Relaxed structures from a DFT study of Ge on Al's site at the Al core of the 90° Shockley partial in AlSb (F-43m)

They can include metastable forms and reference structures, such as a clean host or a free molecule. Learned potentials proposed many of the starting structures, and made any amorphous part.

The defect in the dipole's cell (Al287GeSb288, charge -1), relaxed in r2SCAN:
576
Lattice="21.3824 -21.4636 0.0156 23.9224 21.4636 -0.0279 0 0 17.4789" pbc="T T T"
Sb 22.256 -18.335 0.032
Al 24.75 -17.431 0.029
Sb 24.639 -14.753 0.018
Sb 17.074 -14.745 0.021
Al 19.601 -13.85 0.022
Al 27.124 -13.813 0.009
Sb 11.96 -11.179 0.025
Sb 19.564 -11.165 0.018
Sb 27.094 -11.15 0.006
Al 22.092 -10.277 0.014
Sb 22.129 -7.597 0.014
Sb 29.627 -7.612 -0.001
Al 9.369 -6.676 0.022
Al 17.091 -6.698 0.01
Al 24.655 -6.697 0.008
Al 32.142 -6.75 0.014
Sb 32.201 -4.078 0.008
Sb 9.27 -3.994 0.026
Sb 17.227 -4.016 0.01
Sb 24.788 -4.017 0.007
Al 4.176 -3.125 0.028
Al 19.798 -3.128 0.011
Al 27.322 -3.112 -0.006
Sb 20.183 -0.465 0.012
Al 22.716 0.466 0.006
Sb 8.311 3.126 -0.007
Sb 23.042 3.132 0.006
Sb 38.597 3.082 0.021
Sb 15.633 3.262 0.012
Al 33.325 3.939 0.039
Al 25.588 4.037 0.005
Al 41.116 4.035 0.007
Al 18.158 4.073 0.01
Sb 33.334 6.647 0.013
Sb 18.192 6.731 0.003
Sb 25.697 6.714 0.006
Al 20.702 7.619 0.003
Al 28.24 7.592 0.01
Al 35.879 7.569 0.001
Sb 13.218 10.259 -0.015
Sb 20.72 10.287 0.004
Sb 28.27 10.277 0.006
Al 15.726 11.122 0.011
Al 23.229 11.186 0.001
Al 30.804 11.169 0.01
Sb 15.701 13.772 0.038
Sb 23.186 13.86 0.001
Sb 30.77 13.857 0
Al 18.187 14.687 -0.012
Al 25.698 14.756 0
Sb 25.585 17.431 -0.002
Al 20.555 18.318 -0.009
Al 34.731 -3.289 0.143
Sb 3.808 -0.456 0.118
Al 8.685 0.443 0.076
Al 1.263 0.458 0.062
Ge 15.058 0.684 0.329
Sb 35.283 -0.678 0.599
Al 12.674 0.663 1.425
Sb 13.312 -3.904 2.02
Sb 37.868 -0.658 1.973
Sb 11.959 3.183 2.044
Al 13.258 -6.614 2.122
Sb 31.336 -0.492 2.118
Al 26.519 0.458 2.142
Al 9.474 7.639 2.124
Sb 18.492 -18.322 2.213
Al 21.001 -17.42 2.215
Sb 20.874 -14.744 2.205
Sb 28.367 -14.721 2.177
Al 15.757 -13.892 2.206
Al 23.386 -13.852 2.2
Sb 15.752 -11.185 2.197
Sb 23.346 -11.176 2.195
Sb 30.829 -11.175 2.169
Al 33.347 -10.351 2.182
Al 18.29 -10.279 2.205
Al 25.855 -10.27 2.194
Al 10.697 -10.241 2.214
Sb 33.334 -7.708 2.186
Sb 18.333 -7.586 2.21
Sb 25.885 -7.599 2.191
Sb 10.705 -7.524 2.204
Al 20.879 -6.702 2.2
Al 28.4 -6.711 2.182
Sb 5.493 -4 2.221
Sb 21.018 -4.019 2.207
Sb 28.505 -4.036 2.181
Al 38.265 -3.297 2.184
Al 31.026 -3.167 2.194
Al 15.945 -3.07 2.152
Al 23.568 -3.109 2.191
Sb 16.542 -0.422 2.249
Sb 23.937 -0.443 2.186
Al 19.058 0.477 2.206
Al 42.803 0.473 2.191
Sb 4.612 3.117 2.196
Sb 19.316 3.14 2.205
Sb 26.855 3.126 2.178
Al 37.188 3.887 2.193
Al 21.832 4.045 2.196
Al 29.445 3.976 2.188
Al 7.068 4.082 2.151
Al 14.399 4.163 2.185
Sb 37.139 6.612 2.183
Sb 21.931 6.718 2.192
Sb 29.517 6.673 2.185
Sb 14.46 6.798 2.181
Al 16.974 7.617 2.195
Al 24.452 7.618 2.191
Al 32.071 7.558 2.213
Sb 16.977 10.267 2.199
Sb 24.485 10.296 2.191
Sb 32.094 10.268 2.194
Al 19.472 11.173 2.192
Al 27.01 11.19 2.191
Sb 19.425 13.838 2.194
Sb 26.979 13.873 2.19
Al 21.919 14.746 2.187
Al 29.505 14.779 2.192
Sb 21.798 17.416 2.184
Al 24.287 18.328 2.18
Sb 23.943 21.002 2.195
Al 35.839 -6.878 2.262
Sb 35.815 -4.242 2.343
Al 8.016 -3.046 2.252
Al 5.111 0.461 2.275
Sb 34.542 3.045 2.269
Sb 7.718 -0.37 2.417
Al 33.822 0.448 2.481
Sb 12.804 -0.414 3.933
Sb 14.506 -7.519 4.345
Al 12.159 -3.019 4.266
Sb 41.493 -0.458 4.309
Al 38.896 0.436 4.312
Sb 15.572 3.132 4.337
Al 10.744 4.113 4.281
Sb 10.728 6.767 4.288
Sb 22.256 -18.334 4.4
Al 24.754 -17.431 4.397
Sb 17.067 -14.761 4.387
Sb 24.63 -14.759 4.386
Al 19.594 -13.861 4.388
Al 27.127 -13.859 4.377
Sb 11.963 -11.187 4.391
Sb 19.564 -11.178 4.384
Sb 27.079 -11.193 4.375
Al 22.09 -10.285 4.38
Al 29.582 -10.314 4.36
Al 14.488 -10.234 4.371
Sb 29.578 -7.661 4.368
Sb 22.131 -7.606 4.378
Al 32.096 -6.859 4.37
Al 24.652 -6.698 4.374
Al 9.452 -6.551 4.396
Al 17.065 -6.646 4.383
Sb 32.11 -4.224 4.365
Sb 39.463 -4.087 4.42
Sb 24.786 -4.023 4.371
Sb 17.161 -3.945 4.392
Sb 9.481 -3.815 4.399
Al 4.141 -3.133 4.394
Al 19.761 -3.104 4.383
Al 27.314 -3.118 4.368
Sb 3.774 -0.461 4.394
Sb 27.655 -0.453 4.366
Sb 20.131 -0.441 4.449
Al 30.216 0.398 4.365
Al 1.238 0.458 4.392
Al 15.28 0.458 4.435
Al 22.702 0.461 4.386
Sb 23.054 3.128 4.375
Sb 30.688 3.068 4.397
Sb 38.56 3.105 4.369
Sb 8.251 3.252 4.363
Al 18.076 4.03 4.383
Al 25.602 4.03 4.367
Al 41.099 4.018 4.36
Sb 33.329 6.641 4.42
Sb 18.178 6.699 4.381
Sb 25.713 6.713 4.368
Al 13.22 7.641 4.368
Al 20.685 7.604 4.379
Al 28.257 7.602 4.368
Al 35.879 7.56 4.377
Sb 13.212 10.284 4.366
Sb 20.709 10.275 4.38
Sb 28.297 10.296 4.368
Al 15.73 11.114 4.393
Al 23.218 11.18 4.376
Al 30.835 11.212 4.376
Sb 15.707 13.756 4.425
Sb 23.172 13.854 4.377
Sb 30.84 13.922 4.368
Al 18.175 14.711 4.388
Al 25.682 14.749 4.371
Sb 25.558 17.424 4.369
Al 20.533 18.337 4.362
Al 34.561 -3.292 4.5
Al 33.303 3.933 4.468
Al 8.827 0.661 4.699
Sb 34.144 -0.677 4.845
Al 11.188 0.662 5.771
Sb 11.928 3.165 6.44
Sb 30.831 -11.19 6.538
Al 13.254 -6.603 6.55
Sb 13.311 -3.89 6.542
Sb 31.494 -0.649 6.472
Al 42.719 0.45 6.539
Al 26.452 0.471 6.547
Al 14.413 4.054 6.533
Sb 14.445 6.716 6.538
Al 9.484 7.618 6.492
Sb 26.969 13.852 6.549
Al 29.492 14.753 6.547
Sb 23.923 21.017 6.546
Sb 18.457 -18.336 6.581
Al 20.975 -17.437 6.581
Sb 20.858 -14.757 6.578
Sb 28.365 -14.72 6.574
Al 23.373 -13.866 6.572
Al 15.798 -13.844 6.573
Sb 15.771 -11.152 6.553
Sb 23.331 -11.188 6.568
Al 18.305 -10.262 6.563
Al 25.84 -10.286 6.557
Al 33.34 -10.332 6.564
Al 10.698 -10.247 6.577
Sb 33.324 -7.691 6.572
Sb 18.341 -7.576 6.554
Sb 25.862 -7.615 6.561
Sb 10.707 -7.53 6.575
Al 35.827 -6.835 6.612
Al 20.885 -6.7 6.56
Al 28.376 -6.739 6.555
Sb 28.461 -4.072 6.559
Sb 5.469 -4.034 6.564
Sb 21.018 -4.024 6.556
Al 30.987 -3.267 6.559
Al 38.191 -3.174 6.591
Al 7.979 -3.068 6.567
Al 23.565 -3.116 6.555
Al 15.921 -3.034 6.611
Sb 23.918 -0.452 6.56
Sb 37.928 -0.496 6.579
Al 4.898 0.45 6.613
Al 18.835 0.461 6.631
Sb 4.606 3.126 6.567
Sb 19.284 3.116 6.565
Sb 26.834 3.134 6.559
Sb 34.747 3.088 6.626
Al 21.81 4.022 6.555
Al 29.411 4.006 6.562
Al 37.28 4.01 6.59
Al 7.073 4.086 6.575
Sb 21.928 6.7 6.557
Sb 29.504 6.695 6.56
Sb 37.197 6.7 6.562
Al 16.949 7.597 6.566
Al 24.451 7.601 6.553
Al 32.058 7.575 6.591
Sb 16.967 10.255 6.581
Sb 24.483 10.28 6.554
Sb 32.09 10.28 6.567
Al 19.463 11.17 6.566
Al 27.008 11.172 6.553
Sb 19.419 13.838 6.576
Al 21.909 14.761 6.558
Sb 21.787 17.437 6.558
Al 24.28 18.342 6.553
Sb 35.779 -4.197 6.657
Sb 7.387 -0.446 6.657
Sb 16.225 -0.363 6.783
Al 35.462 0.486 6.779
Sb 11.16 -0.434 8.283
Al 11.79 -3.033 8.628
Al 10.75 4.108 8.633
Al 27.115 -13.832 8.747
Sb 27.073 -11.175 8.744
Al 14.494 -10.268 8.743
Al 29.583 -10.316 8.724
Sb 29.576 -7.665 8.738
Sb 14.535 -7.57 8.712
Al 17.088 -6.688 8.749
Al 24.643 -6.7 8.748
Sb 17.22 -4.008 8.746
Sb 24.768 -4.022 8.749
Al 19.788 -3.124 8.748
Al 27.296 -3.11 8.74
Sb 34.187 -0.661 8.743
Sb 20.161 -0.463 8.746
Sb 27.681 -0.449 8.709
Al 30.284 0.399 8.651
Al 22.692 0.462 8.732
Sb 8.311 3.121 8.727
Sb 23.038 3.127 8.744
Sb 30.697 3.07 8.723
Sb 15.65 3.266 8.743
Al 25.583 4.032 8.742
Al 18.139 4.095 8.749
Sb 18.21 6.747 8.748
Sb 25.698 6.71 8.743
Sb 10.719 6.759 8.677
Al 13.223 7.614 8.719
Al 20.712 7.63 8.742
Al 28.24 7.59 8.747
Sb 13.216 10.261 8.723
Sb 20.728 10.296 8.745
Sb 28.271 10.275 8.744
Al 23.234 11.194 8.738
Sb 23.187 13.868 8.736
Sb 30.773 13.854 8.741
Al 25.698 14.76 8.735
Sb 25.584 17.435 8.729
Al 20.515 18.338 8.744
Sb 22.247 -18.341 8.765
Al 24.742 -17.439 8.763
Sb 17.069 -14.75 8.763
Sb 24.629 -14.765 8.756
Al 19.592 -13.849 8.764
Sb 11.958 -11.186 8.767
Sb 19.557 -11.162 8.757
Al 22.085 -10.278 8.754
Sb 22.118 -7.598 8.754
Al 32.086 -6.841 8.762
Al 9.37 -6.674 8.762
Sb 32.118 -4.21 8.761
Sb 39.429 -4.057 8.784
Sb 9.277 -3.994 8.764
Al 34.574 -3.262 8.829
Al 4.174 -3.122 8.761
Sb 3.793 -0.455 8.841
Sb 41.562 -0.456 8.761
Al 8.67 0.434 8.8
Al 1.24 0.451 8.776
Sb 38.581 3.078 8.767
Al 33.32 3.885 8.795
Al 41.094 4.027 8.75
Sb 33.336 6.609 8.761
Al 35.873 7.56 8.751
Al 15.716 11.146 8.761
Al 30.805 11.165 8.755
Sb 15.68 13.801 8.793
Al 18.156 14.742 8.753
Al 38.988 0.392 8.871
Al 15.1 0.683 9.074
Al 12.731 0.667 10.134
Sb 13.317 -3.895 10.762
Sb 11.944 3.173 10.796
Sb 20.873 -14.746 10.942
Sb 28.369 -14.725 10.914
Al 15.754 -13.892 10.948
Al 23.383 -13.857 10.939
Sb 15.75 -11.185 10.936
Sb 23.34 -11.181 10.935
Sb 30.833 -11.178 10.907
Al 33.356 -10.359 10.928
Al 18.286 -10.273 10.946
Al 25.847 -10.279 10.933
Sb 33.343 -7.719 10.928
Sb 25.87 -7.608 10.931
Sb 10.706 -7.526 10.943
Al 20.87 -6.7 10.942
Al 28.384 -6.726 10.921
Al 13.257 -6.603 10.862
Sb 28.478 -4.054 10.921
Al 30.991 -3.177 10.92
Al 15.957 -3.065 10.911
Al 23.547 -3.112 10.934
Sb 31.327 -0.509 10.905
Sb 37.57 -0.475 10.95
Sb 23.871 -0.443 10.936
Al 26.429 0.466 10.886
Al 42.814 0.465 10.915
Sb 4.609 3.115 10.93
Sb 19.306 3.123 10.932
Sb 26.841 3.127 10.922
Al 21.818 4.035 10.932
Al 29.433 3.984 10.919
Al 7.066 4.078 10.884
Al 14.385 4.161 10.888
Sb 37.141 6.606 10.93
Sb 21.934 6.71 10.927
Sb 29.512 6.678 10.927
Sb 14.458 6.799 10.926
Al 9.478 7.638 10.86
Al 16.969 7.624 10.93
Al 24.451 7.617 10.927
Sb 16.975 10.277 10.938
Sb 24.487 10.295 10.925
Sb 32.096 10.254 10.936
Al 19.47 11.182 10.928
Al 27.01 11.191 10.926
Sb 19.423 13.847 10.926
Sb 26.98 13.874 10.923
Al 21.917 14.752 10.922
Al 29.505 14.781 10.927
Sb 21.799 17.421 10.913
Al 24.287 18.329 10.912
Sb 23.956 21.002 10.922
Sb 18.49 -18.327 10.95
Al 20.995 -17.423 10.95
Al 10.696 -10.243 10.954
Sb 18.324 -7.579 10.954
Al 35.811 -6.763 10.989
Sb 35.783 -4.105 11.038
Sb 5.494 -3.998 10.953
Sb 21 -4.018 10.951
Al 38.216 -3.055 10.961
Al 8.018 -3.045 10.986
Sb 16.546 -0.446 11.022
Al 5.11 0.46 10.999
Al 19.04 0.453 10.965
Sb 34.577 2.972 11.01
Al 37.202 3.878 10.951
Al 32.076 7.538 10.954
Sb 7.715 -0.37 11.149
Al 33.95 0.331 11.166
Sb 12.763 -0.409 12.667
Al 39.063 0.414 12.934
Al 12.154 -3.009 13.003
Al 30.089 0.433 13.021
Al 10.734 4.127 12.999
Sb 10.726 6.779 13.034
Sb 22.259 -18.334 13.135
Al 24.756 -17.434 13.134
Sb 17.079 -14.751 13.125
Sb 24.632 -14.762 13.124
Al 19.601 -13.855 13.126
Al 27.129 -13.863 13.114
Sb 11.96 -11.193 13.132
Sb 19.567 -11.174 13.122
Sb 27.078 -11.198 13.113
Al 22.091 -10.284 13.12
Al 29.582 -10.323 13.096
Al 14.485 -10.238 13.11
Sb 29.574 -7.673 13.104
Sb 22.126 -7.607 13.119
Sb 14.502 -7.523 13.083
Al 32.095 -6.885 13.104
Al 24.647 -6.702 13.115
Al 9.45 -6.551 13.132
Al 17.061 -6.65 13.139
Sb 32.092 -4.257 13.083
Sb 39.469 -4.062 13.105
Sb 24.77 -4.028 13.113
Sb 9.478 -3.816 13.137
Al 4.147 -3.132 13.127
Al 19.751 -3.105 13.135
Al 27.296 -3.131 13.103
Sb 3.798 -0.459 13.131
Sb 27.574 -0.46 13.094
Sb 41.622 -0.453 13.095
Al 1.266 0.461 13.115
Sb 15.56 3.124 13.054
Sb 23.048 3.13 13.115
Sb 30.676 3.072 13.127
Sb 38.599 3.086 13.114
Sb 8.244 3.257 13.102
Al 18.065 4.021 13.102
Al 25.592 4.038 13.104
Al 41.109 4.031 13.101
Sb 18.176 6.691 13.11
Sb 25.708 6.72 13.108
Al 13.223 7.639 13.111
Al 20.684 7.596 13.109
Al 28.251 7.611 13.104
Al 35.876 7.551 13.114
Sb 13.218 10.284 13.117
Sb 20.713 10.267 13.107
Sb 28.294 10.303 13.106
Al 15.725 11.147 13.12
Al 23.219 11.177 13.11
Al 30.834 11.214 13.109
Sb 15.699 13.798 13.13
Sb 23.177 13.851 13.106
Sb 30.838 13.923 13.104
Al 18.176 14.738 13.11
Al 25.686 14.748 13.106
Sb 25.566 17.423 13.1
Al 20.551 18.338 13.099
Sb 17.153 -3.949 13.156
Sb 20.124 -0.443 13.211
Al 15.241 0.452 13.16
Al 22.685 0.465 13.153
Al 33.321 3.876 13.191
Sb 33.335 6.601 13.159
Al 34.526 -3.307 13.258
Al 8.814 0.665 13.435
Sb 34.084 -0.684 13.745
Al 11.178 0.664 14.499
Sb 31.433 -0.658 15.038
Sb 38.013 -0.481 15.197
Sb 11.906 3.169 15.168
Al 14.394 4.031 15.241
Al 9.483 7.63 15.233
Sb 18.478 -18.328 15.32
Al 20.991 -17.429 15.322
Sb 20.869 -14.751 15.315
Sb 28.367 -14.715 15.316
Al 23.382 -13.862 15.311
Al 15.8 -13.847 15.307
Sb 15.771 -11.155 15.291
Sb 23.338 -11.185 15.307
Sb 30.836 -11.177 15.281
Al 18.307 -10.27 15.305
Al 25.846 -10.285 15.296
Al 33.345 -10.32 15.31
Al 10.696 -10.247 15.314
Sb 33.341 -7.674 15.313
Sb 18.345 -7.586 15.3
Sb 25.869 -7.615 15.3
Sb 10.702 -7.531 15.313
Al 35.85 -6.833 15.345
Al 20.887 -6.704 15.304
Al 28.385 -6.747 15.292
Al 13.251 -6.614 15.289
Sb 28.463 -4.082 15.291
Sb 5.466 -4.033 15.304
Sb 21.021 -4.027 15.299
Sb 13.295 -3.902 15.281
Al 30.986 -3.28 15.258
Al 38.244 -3.165 15.289
Al 7.977 -3.071 15.302
Al 23.567 -3.117 15.301
Sb 23.922 -0.452 15.314
Al 26.447 0.481 15.293
Al 42.845 0.47 15.267
Sb 4.606 3.127 15.31
Sb 19.285 3.124 15.293
Sb 26.829 3.143 15.296
Al 21.815 4.027 15.296
Al 29.402 4.023 15.282
Al 37.304 3.999 15.307
Al 7.072 4.09 15.315
Sb 14.447 6.698 15.284
Sb 21.925 6.704 15.296
Sb 29.5 6.707 15.296
Sb 37.199 6.692 15.299
Al 16.947 7.592 15.29
Al 24.448 7.605 15.294
Al 32.057 7.577 15.311
Sb 16.965 10.253 15.3
Sb 24.481 10.283 15.294
Sb 32.088 10.281 15.299
Al 19.467 11.155 15.29
Al 27.006 11.174 15.293
Sb 19.432 13.819 15.281
Sb 26.968 13.854 15.289
Al 21.922 14.748 15.292
Al 29.491 14.754 15.284
Sb 21.813 17.421 15.284
Al 24.301 18.336 15.29
Sb 24.01 21.017 15.294
Sb 35.825 -4.188 15.384
Al 15.895 -3.054 15.377
Sb 7.4 -0.445 15.411
Al 4.906 0.451 15.363
Al 18.851 0.477 15.394
Sb 34.764 3.063 15.393
Sb 16.21 -0.354 15.538
Al 35.549 0.473 15.637
Sb 11.187 -0.439 17.017
Al 30.363 0.443 17.334
Al 11.786 -3.05 17.37
Sb 27.761 -0.451 17.403
Al 39.161 0.431 17.39
Sb 30.71 3.105 17.44
Al 10.747 4.117 17.36
Sb 10.716 6.765 17.418
Al 14.498 -10.27 17.481
Al 29.606 -10.277 17.466
Sb 14.537 -7.573 17.452
Sb 39.483 -4.118 17.457
Sb 41.678 -0.464 17.463
Al 13.22 7.612 17.455
